Simulation summary

| Crystal | Symmetry | System | Method | Remark | Result |
|---|---|---|---|---|---|
| In-Ga-Zn oxide (amorphous, 2:1:3 metal atomic ratio) | - | Zn atom (bonded to 4 O; 3.17 Å from the defect) at an O vacancy with one H 2.6 Å away (charge -1; as H on metal; the missing O was bonded to 3 In and 1 Zn; the metals nearest to the vacant site are In at 1.8 Å, Zn at 2.3 Å, In at 2.3 Å, In at 2.6 Å and Zn at 2.8 Å) | LAK on r²SCAN geometries | such values missed their lab check; a learned potential made the glass; it may ionize in a larger cell; metals trap two of the electrons, and in HSE06 such forms are almost never as stable as charge +1 | ⁶⁷Zn quadrupole coupling constant (C_Q) 24.2 MHz |
| In-Ga-Zn oxide (amorphous, 5:1:6 metal atomic ratio) | - | metal with a share of the trapped electrons at an O vacancy holding one H (charge -1; with two electrons trapped on metals) | LAK on r²SCAN geometries | such values missed their lab check; a learned potential made the glass; most sites may ionize in a larger cell; most sites are probably less stable than at charge +1 | highest gallium-71 quadrupolar coupling magnitude C_Q across 5 sites where the atom is gallium 50.4 MHz; SD (1σ) of absolute ⁷¹Ga C_Q values (5 Ga sites) 13.9 MHz |
| otherwise H-covered GaN(0001) | - | reaction B(C2H5)3(g) + NH2* → NH(B(C2H5)2)* + C2H6(g) (exchange with a surface group; the two bonds swap partners) at a surface Ga atom, H on three top atoms in four, a neighbouring Ga bears H, 1.05 nm² cell | transition-state theory on rev-vdW-DF2//r²SCAN+rVV10 | not checked against measurements; the surface rearranged as it relaxed | common logarithm of the rate constant in s⁻¹ for going from an intermediate over the barrier at 700 °C 6.4; common logarithm of the rate constant in s⁻¹ for going from an intermediate over the barrier at 900 °C 7.7; common logarithm of the rate constant in s⁻¹ for going from an intermediate over the barrier at 1100 °C 8.6 |
| bare (-111) surface of monoclinic HfO2 | - | Co atom (in C12H10Co2O6; bonded to 5 C and Co, and to O of the surface) of reacted dicobalt hexacarbonyl tert-butylacetylene (rearranged), adsorbate coverage of 0.76 per nm² | HSE06 ΔSCF on r²SCAN+rVV10 geometries | not checked against measurements; other products may be lower; less sure, as electrons probably drifted into a level that the hole pulls down; less sure for a transition metal in a compound | core-level Co 2p3/2 binding-energy shift (relative to Co bonded to 5 C and Co in gaseous CCTBA) 0.28 eV |
| gas-phase proton-transfer reaction GeCl4 + HBr → GeBrCl3 + HCl | - | - | PW6B95-D3(BJ)//ωB97X-D3(BJ) | the same calculation in ωB97M-V missed its lab check on activation energies | enthalpic barrier at 298 K from infinitely separated reactants along the singlet reaction path 126.7 kJ/mol |
| zinc-blende ZnS | #216 | substitutional Au impurity at the Zn site, in the q = -1 charge state | r2SCAN | such values missed their lab check, which had only other elements | S 2p binding-energy shift from the defect-free crystal in the initial-state approximation (average of 4 atoms 2.5 Å from the defect center) -0.65 eV; Zn 2p binding-energy shift from the defect-free crystal in the initial-state approximation (average of 11 atoms 3.8 Å from the defect center) -0.46 eV |
| an extra Ti atom in amorphous Al2O3 | - | Fermi level at mid-gap | r²SCAN+rVV10 on r²SCAN geometries | not checked against measurements; a learned potential made the glass | q of the most stable charge state 3 e |
| alpha-Al2O3 | - | vacancy-N pair (Va_Al–N_O), charge -3, C1 symmetry, atom: the defect's N, with 3 Al as neighbours | r2SCAN | - | ω_E (stiffest axis, all other atoms clamped) 829 cm^-1; ν̃_E (intermediate-stiffness axis, all other atoms fixed) 662 cm^-1; ν̃_E (softest axis, all other atoms fixed) 433 cm^-1 |
| substitutional hydrogen on an oxygen site, H_O, in amorphous indium gallium tin oxide (In:Ga:Sn = 1:1:1) | - | Fermi level at E_c, μ referenced to ½E[O2] and ½E[H2] | DD-PBE0 | a learned potential made the glass; not checked against measurements | σ(E_f) over sites, q = +1 0.23 eV |
| Ga replacing Si near the interface of SiO2 on the polar Al0.25Ga0.75N surfaces | - | interface 1, a-SiO2 on the metal face of Al0.25Ga0.75N(0001), 1.8 Å into the SiO2, site coordinated by 4 O | HISS | one site in one model; involves a charge at which the stack's own anions bond to each other; the same calculation in HSE06 missed its lab check | effective correlation energy U for defect charge q = 0 0.20 eV |
| Al3YN4 | #8 | substitutional Sr impurity at the Al site, ordered alloy, Wyckoff position 2a, coordinated by 4 N at an average distance of 1.96 Å | HSE06 | a lower state may be missing; not checked against measurements | zero-phonon line for electron capture in charge state 0 3.25 eV; reorganization energy for electron capture by the q = 0 defect 0.60 eV; mean phonon energy of the q → q − 1 electron-capture transition with q = 0 65 meV; S (Huang–Rhys, lower bound) for e⁻ capture at q = 0 9.2; classical nonradiative multiphonon (NMP) barrier for electron capture in charge state 0 2.94 eV; emission peak energy for radiative electron capture in charge state 0 2.65 eV |
| the reaction Ni(CH2CHCH2)(Cp)* → Ni(cyclo[CCHCHCHCH])(CH2CHCH2)* + H* on Ni/Si-terminated NiSi(111) precovered with 3.5 CH3 per nm² | - | 1.16 nm² cell | optB88-vdW//rev-vdW-DF2 | the same calculation in rev-vdW-DF2 missed its lab check on clean surfaces' barriers; the layer rearranges into a higher form than its reference, and a lower one may exist; the barrier may be far too high, as the path may not begin at the reactant's lowest pose | forward activation barrier from the adsorbed reactant 1.27 eV |
| elementary step (CH3)2NNH2* → N(CH3)2* + NH2* over Rh(111) in the presence of 9.9 preadsorbed CO species per nm² | - | in-plane cell area 1.01 nm² | rev-vdW-DF2 | the surface itself rearranges; the layer rearranges into a higher form than its reference, and a lower one may exist; the saddle is mainly another motion than the bond's breaking | N···N distance in the TS, breaking bond 2.67 Å; magnitude of the imaginary vibrational wavenumber at the saddle point, slab kept rigid 147 cm^-1; net Bader charge of the adsorbate at the transition state 0.12 e; ΔZPE‡ (forward) -0.18 eV |
| amorphous Si3N4 surface bearing 4.3 F nm⁻² and 4.3 NH nm⁻² | - | O atom (bonded to N of the surface) of reacted O3 (split into O (on N) and O2 (on Si)), adsorbate coverage of 0.86 per nm² | HSE06 ΔSCF on r²SCAN+rVV10 geometries | its lab check passed, but had no case like this; one small patch, and a learned potential made the glass; the surface is metastable, as it has a lower form; other products may be lower; less sure, as electrons probably drifted into a level that the hole pulls down | O 1s core-level binding energy (CLBE, from the surface's pre-adsorption vacuum level, aligned to one measured peak) 537.80 eV |
| ferroelectric orthorhombic (Pca2_1) ZrO2 (001) film sandwiched between short-circuited LaO-terminated LaNiO3(001) electrodes | - | 8 cation layers thick, cubic perovskite LaNiO3 electrodes strained to the film, abrupt single-domain model, P relative to cubic fluorite | r²SCAN+rVV10 | this method missed its lab check; the electrode is strained by up to 5.7%; an electrode reconstructed; includes any change in the interface's bonding | change in electron barrier height on polarisation reversal (pointing away from the electrode minus towards it) 0.37 eV; effective interfacial screening length 0.033 Å |
| exchange reaction MoBr4(g) + BCl3(g) → MoBr3Cl(g) + BBrCl2(g) | - | - | ωB97M-V//ωB97X-D3(BJ) | not checked against measurements; one step's saddle wasn't found in DFT | enthalpy of the transition state at 298 K relative to the separated reactants for step 2 of 2 on the triplet pathway 18.5 kJ/mol |
| Si | - | Te-Bi pair (Te_Si–Bi_Si), spin state with total moment 0 μB for defect charge +3 and 1 μB for defect charge +2 | HISS | one charge is never the lowest (negative U); the pair isn't bound at some charges | offset ΔQ of the potential energy curve minima for charge states +3 and +2 3.20 amu^½ Å; largest atom displacement on changing charge state, +3/+2 0.24 Å |
| unbroken Si-N bond near the Si3N4-on-Si(001) interface | - | 1.8 Å into the amorphous Si3N4 from interface 1, total charge 0, reaction: among the atoms of Si-N + H2, a step that breaks H-H and forms Si-H, Si-H and N-H | r²SCAN+rVV10 | one path at one site in one model; a more direct path may be much lower; not checked against measurements | ΔE‡ (forward) 1.67 eV; backward barrier 0.54 eV |
| the gas-phase ligand exchange VOCl3 + SiH3N(CH3)2 → VO(N(CH3)2)Cl2 + SiH3Cl | - | - | transition-state theory with Eckart tunneling on CCSD(T)//ωB97X-D3(BJ) | not checked against measurements; its basis overbinds saddles with such heavy atoms, so the barrier is probably too low | log₁₀ of the rate coefficient in cm³ molecule⁻¹ s⁻¹ at 100 °C in the high-pressure limit -18.9; log₁₀ of the rate coefficient in cm³ molecule⁻¹ s⁻¹ at 200 °C in the high-pressure limit -18.3; log₁₀ of the rate coefficient in cm³ molecule⁻¹ s⁻¹ at 300 °C in the high-pressure limit -17.9; log₁₀ of the rate coefficient in cm³ molecule⁻¹ s⁻¹ at 400 °C in the high-pressure limit -17.6 |
| cubic BN | - | vacancy-O pair (Va_B–O_N), charge +1, spin 3/2, about C3v symmetry, nucleus: B with 4 N at 1.53 to 1.57 Å, 1.53 Å from the atom with the most spin, mean of 6 alike | r²SCAN on HSE06 geometries | a state with opposed spins is lower; not HSE06's ground state | nuclear quadrupole coupling constant of ¹¹B 0.27 MHz; net spin within the atom's Voronoi cell -0.009 electrons |
| AlV2C | #194 | substitutional Pt impurity at the Al site | optB86b-vdW on r²SCAN geometries | not checked against measurements | Pt impurity formation energy, referenced to bulk Pt and bulk Al -0.39 eV |
| CH3CHI* on tmm-precovered Ru(0001) (2.9 tmm/nm²) | - | 1.02 nm² cell, tmm: trimethylenemethane | RPBE//rev-vdW-DF2 | the same calculation in rev-vdW-DF2 missed its lab check on clean surfaces | formation energy relative to CH4(g), HI(g) and H2(g) 3.87 eV; ΔE_ads relative to the clean surface (positive = weaker adsorption) 0.54 eV |
| adatom-reconstructed clean Ge(111)-2×2 | - | reaction SiH3Cl(g) → SiH2Cl* + H* (dissociative adsorption; SiH2Cl goes to the Ge rest atom and H to the Ge adatom) at an adatom and the nearest rest atom (bare Ge and bare Ge), A = 1.66 nm² per surface cell | r²SCAN+rVV10 | - | r(Si-Ge), bond formed, in the product geometry 2.38 Å; r(H-Ge), bond formed, in the product geometry 1.60 Å |
| Si2N2O | - | primary Si recoil, sinoite-type, c < b < a setting, N_3O_1 site, 200-atom supercell, 0 K, PKA direction ~3° from [100], 59° from a nearest-neighbour bond direction, impact parameter 1.5 Å to the N atom 0.9 Å ahead, one run with a 51.4 eV PKA | r²SCAN molecular dynamics | - | distance of the primary knock-on atom (PKA) from its initial position at 3.6 fs 0.66 Å; distance of the primary knock-on atom (PKA) from its initial position at 4.82 fs 0.88 Å; distance of the primary knock-on atom (PKA) from its initial position at 7.33 fs 1.32 Å; distance of the primary knock-on atom (PKA) from its initial position at 11.23 fs 1.98 Å; distance of the primary knock-on atom (PKA) from its initial position at 16.76 fs 2.85 Å; distance of the primary knock-on atom (PKA) from its initial position at 24.16 fs 3.94 Å |
| rutile SnO2 | - | N-F pair (N_O–F_O), charge +1, spin 1/2, about C2v symmetry, nucleus: Sn with 4 O at 2.01 to 2.05 Å, 1 N at 2.09 Å and 1 F at 2.24 Å, 2.09 Å from the atom with the most spin, mean of 2 alike | PBEsol on HSE06 geometries | the isotropic part lacks core polarization | ¹¹⁹Sn isotropic hyperfine parameter 423 MHz; anisotropic ¹¹⁹Sn hyperfine coupling constant b (A∥ = a + 2b) 7.79 MHz |
| monoclinic ZrO2 | P21/c | La on Zr's site next to Y on Zr's site, charge -1, spin 1/2, about C1 symmetry, nucleus: O with 1 Zr at 2.08 Å, 1 O at 2.14 Å, 1 Y at 2.17 Å and 1 La at 2.31 Å, with the most spin | HSE06 | this charge is never the stable one | principal component of A(¹⁷O) with the smallest absolute value 32.8 MHz; intermediate-magnitude principal value of the ¹⁷O hyperfine tensor 34.0 MHz; oxygen-17 hyperfine interaction tensor eigenvalue farthest from zero -230 MHz; core-polarisation term of the isotropic ¹⁷O HFCC 75.7 MHz |
| TiN | #225 | ordered Cr-for-Ti substitution (1 per 8 Ti sites), neutral Ti7CrN8 cell of symmetry Fm-3m, in tension along [100], other stresses relaxed | r2SCAN | the structure may change to another form before the highest stress; the magnetic moment jumps along the path | volumetric strain at a tensile strain of 7.5% 4.9 %; volumetric strain at a tensile strain of 10% 6.5 %; volumetric strain at a tensile strain of 12.5% 8.2 %; volumetric strain at a tensile strain of 15% 9.9 %; volumetric strain at a tensile strain of 17.5% 11.7 %; volumetric strain at a tensile strain of 20% 13.5 % |
| amorphous SiO2 with 4.1 F atoms/nm² | - | C atom (bonded to H, C and N; one of 2 alike) of intact adsorbed 1,3-dimethylimidazol-2-ylidene, adsorbate coverage of 0.69 per nm² | HSE06 ΔSCF on r²SCAN+rVV10 geometries | not checked against measurements; one small patch, and a learned potential made the glass; the surface is metastable, as it has a lower form | core-level C 1s binding-energy shift (relative to C bonded to H, C and N in gaseous IMe) 1.14 eV |
| the reaction Al(CH3)3I* + ZrI3* → Al(CH3)2I* + Zr(CH3)I3* on Al-terminated D023-ZrAl3(110) | - | - | harmonic transition-state theory on rev-vdW-DF2 | this method missed its lab check on barriers; an adsorbate has partly split; the saddle is only one stage's, and another may be higher; the barrier may be too low, as DFT didn't follow the whole path; DFT didn't follow the whole path | log10 of the forward rate coefficient in s⁻¹ per surface site at 200 °C, for unit coverages of the reactants 7.3; log10 of the forward rate coefficient in s⁻¹ per surface site at 300 °C, for unit coverages of the reactants 8.0; log10 of the forward rate coefficient in s⁻¹ per surface site at 400 °C, for unit coverages of the reactants 8.4 |
| wurtzite ZnO(10-10) fluorinated to 11.9 F/nm² | - | surface Zn atom (bonded to 2 O and 2 F, and to F of the adsorbate; 2.7 Å below the adsorbate-free surface's top heavy atom) beside reacted ClF3 (split into ClF2 (on O and Zn) and F (on Zn)), adsorbate coverage of 0.75 per nm² | r²SCAN on r²SCAN+rVV10 geometries | the surface is metastable, as it has a lower form; other products may be lower | Bader atomic charge q(Zn) in the electronic ground state 1.42 e; Bader charge of Zn with the core hole (hole charge included) 2.02 e |
| reaction Cu(hfac)(vtms)(g) + 7/2 N2O(g) → Cu(s) + vtms(g) + 5/4 CF4(g) + 7/4 CO2(g) + 2 CO(g) + 7/2 N2(g) + HF(g) | - | hfac: hexafluoroacetylacetonate, vtms: vinyltrimethylsilane, SiC5H12 | rev-vdW-DF2 | this method missed its lab check, putting depositions too far uphill | electronic contribution to the reaction energy -7.12 eV; ΔG_rxn (200 °C, each gas at 1 bar) -12.00 eV; ΔG_rxn (300 °C, each gas at 1 bar) -12.92 eV; ΔG_rxn (400 °C, each gas at 1 bar) -13.84 eV |
| deprotonation of [Ag(C3H3O4)(H2O)2] to [Ag(C3H2O4)(H2O)2]⁻ and H⁺ in aqueous solution | - | ligand, in any protonation state: malonate | PBE0-D3(BJ)/SMD//B3LYP-D4 with no outer waters and a literature proton hydration energy | the same calculation in ωB97M-V/SMD missed its lab check; the method's mean absolute error on like measurements is 4.1 log units | −log K_a at 25 °C 10.6 |